Simulation summary

crystal	symmetry	case	method	remark	result
α-quartz SiO2	P3221	Al on Si's site next to C on Si's site, net spin 2 μB at charge +1 and 1 μB at charge 0	HISS	such values missed their lab check	vertical emission energy for radiative electron capture at charge state +1 6.16 eV; vertical excitation energy from the VBM to the defect level, initial charge state +1 2.81 eV
hydroxylated m-HfO2(001) at a bridging OH coverage of 7.6 nm⁻²	-	surface Hf atom (bonded to 6 O; 1.6 Å below the adsorbate-free surface's top heavy atom) beside the adsorbed product of the step O-H* + (O)2Hf(NMe2)2* → (O)3Hf(NMe2)* + HNMe2 (earlier: Hf(NMe2)4 binds at O-H and loses NMe2 as HNMe2, then the grafted group loses NMe2 as HNMe2 to another O-H), areal coverage of 0.95 per square nanometer	r²SCAN ΔSCF on r²SCAN+rVV10 geometries	its lab check passed, but had no case like this; its calibration, in a metal, may not carry over; the product may have lower forms; less sure for a transition metal in a compound	Hf 4f7/2 core-level binding energy (CLBE, from the surface's pre-adsorption vacuum level, aligned to one measured peak) 21.40 eV